First-principles data

ωB97M-V//ωB97X-D3(BJ) gives gaseous ZnCl(PH3) (name: chloro(phosphine)zinc) (remark: not checked against measurements) an adiabatic electron affinity (the anion is in loosely held pieces) of 2.08 eV.
B2GP-PLYP-D3(BJ)//ωB97X-D3(BJ) predicts that gaseous BCl2(OH) (name: dichloro(hydroxy)borane) (remark: not checked against measurements; the ion is at best metastable) has an adiabatic electron affinity of -0.31 eV and an anion vertical detachment energy of 1.17 eV.
B2GP-PLYP-D3(BJ)//ωB97X-D3(BJ) gives gaseous BMe2(NCO) (name: (isocyanato)dimethylborane) (remark: not checked against measurements; the ion is at best metastable) an adiabatic electron affinity of -0.38 eV and an anion vertical detachment energy of 1.13 eV.
B2GP-PLYP-D3(BJ)//ωB97X-D3(BJ) gives gaseous SF6 (name: sulfur hexafluoride) an adiabatic electron affinity of 1.37 eV.
r2SCAN-D4//ωB97X-D3(BJ) predicts that gaseous SiEt(NMe2) (name: (dimethylamido)(ethyl)silicon) (remark: not checked against measurements; more diffuse functions might bind the anion more; the ion is at best metastable) has an adiabatic electron affinity of 0.11 eV and an anion vertical detachment energy of 0.43 eV.
PBE0-D3(BJ)//ωB97X-D3(BJ) gives gaseous n-C4F9 (name: nonafluorobutyl radical) (remark: this method's mean absolute error is over its lab check's limit) an adiabatic electron affinity of 1.83 eV.
r2SCAN-D4//ωB97X-D3(BJ) predicts that gaseous RuMe(CO) (name: carbonyl(methyl)ruthenium) (remark: not checked against measurements; a ground state's spin is unsure) has an adiabatic electron affinity of 1.15 eV and an anion vertical detachment energy of 1.99 eV.
B2GP-PLYP-D3(BJ)//ωB97X-D3(BJ) predicts that gaseous Fe(CO)2 (name: dicarbonyliron) (remark: not checked against measurements; the double hybrid and the other functionals disagree; spin-contaminated; a ground state's spin is unsure) has an adiabatic electron affinity of 0.15 eV.